crystal  symmetry  case  functional  remark  ΔE_f [eV]
K₃H₂GeNO₃  P-1  neutral nitrogen vacancy, 40-atom cell, μ_i = μ_i(pure element)  DFT-LDA  doubtful: it includes the strain energy of another functional's geometry  3.6
Y₂Zn₄GaAl₃  P-4m2  neutral gallium-on-aluminum antisite defect (4-fold site), 30-atom cell, μ_i = μ_i(pure element)  optB88-vdW  doubtful: it includes the strain energy of another functional's geometry  0.1
CsAgAu₂Se₂  C2/m  neutral gold-on-cesium antisite defect, 36-atom cell, μ_i = μ_i(pure element)  GGA-PBEsol  -  3.9
YZrZn₄  F-43m  neutral zirconium vacancy, 24-atom cell, μ_i = μ_i(pure element)  r2SCAN+SOC  -  0.7
ZrPdAs  P31m  neutral As-on-Pd antisite, 27-atom cell, from the pure elements  r²SCAN  -  1.5
V₃Mo₄  R-3  neutral molybdenum-on-vanadium antisite defect, 28-site supercell, μ_Mo at the Mo-rich limit  r²SCAN  -  -0.2
NbTi₃O₈  Pmm2  neutral titanium vacancy (site 3 of 3), 24-atom cell, μ_i = μ_i(pure element)  HSE  doubtful: it includes the strain energy of another functional's geometry  10.9
In₃AlN₄  Amm2  neutral nitrogen vacancy (next to 2 Al and 2 In), 32-atom cell, μ_i = μ_i(pure element)  HSE  doubtful: it includes the strain energy of another functional's geometry  2.7
YRh₄NiGa₂  P4/mmm  neutral gallium vacancy (8-fold site), 32-atom cell, μ_i = μ_i(pure element)  PET-OMat-S (machine-learned potential)  -  3.2
Cd₇ZnSe₈  Cm  neutral selenium vacancy (site 2 of 8), 32-atom cell, μ_i = μ_i(pure element)  rev-vdW-DF2  doubtful: it includes the strain energy of another functional's geometry  2.3
InAl₃As₂Sb₂  R3m  neutral antimony-on-aluminum antisite defect (next to 1 As and 3 Sb), 32-atom cell, μ_i = μ_i(pure element)  HSE  doubtful: it includes the strain energy of another functional's geometry  2.6
In₃GaAs₃Sb  R3m  neutral indium-on-antimony antisite defect, 32-atom cell, μ_i = μ_i(pure element)  r²SCAN  doubtful  1.4
In₄Ga₃As₇  P1  neutral indium vacancy (site 4 of 4), 28-atom cell, μ_i = μ_i(pure element)  r²SCAN  -  3.6
Cd3Zn4O7  Cm  neutral Cd-on-Zn antisite (site 1 of 4), 28-atom cell, from the pure elements  DFT-LDA  doubtful: it includes the strain energy of another functional's geometry  1.0
Mg₂Si (magnesium silicide)  P-62m  neutral silicon interstitial, 54-site supercell, μ_Mg at the Mg-rich limit  r²SCAN  -  -0.4
CdAl₄P₄Se  R3m  neutral phosphorus vacancy (site 3 of 4), 40-atom cell, μ_i = μ_i(pure element)  HSE  doubtful: it includes the strain energy of another functional's geometry  4.5